Calculated properties

rhombohedral LiNGeO (R-3, #148) by GW (G0W0@PBEsol) -> calculated band gap E<sub>g</sub> 2.4 eV
monoclinic In<sub>3</sub>TiSn<sub>2</sub>O<sub>6</sub> (C2/c, #15) by BEEF-vdW (remark: doubtful: it includes the strain energy of another functional's geometry) -> E<sub>f</sub> -1.4 eV per atom
trigonal HgMg<sub>2</sub>S<sub>3</sub> (P3m1, #156) by r2SCAN+rVV10 -> harmonic mean of the directional hole effective masses 0.449 mₑ
Au3Cu (Pm-3m), +2% biaxial strain in the (111) plane by r²SCAN -> mean in-plane normal stress in the tension-positive convention 2.890 GPa
tetragonal Al<sub>2</sub>Ir (I4<sub>1</sub>/amd, #141), on the lattice of Al2Cu by GGA-PBEsol -> density of states N(E) averaged over approximately E<sub>F</sub> ± 0.2 eV 0.380 states/eV per atom
rhombohedral CdHg<sub>2</sub>S<sub>2</sub>Se (R3m, #160) by PBEsol+D3(BJ) (remark: doubtful: it includes the strain energy of another functional's geometry) -> E<sub>f</sub> -0.3 eV per atom
CoRhNiAg (Cmm2) by r²SCAN -> magnetic moment 0.8 Bohr magnetons per atom
rhombohedral Pd<sub>3</sub>Si<sub>4</sub> (R-3m, #166) by MACE-MPA-0 (machine-learned potential) -> E<sub>f</sub> -0.3 eV per atom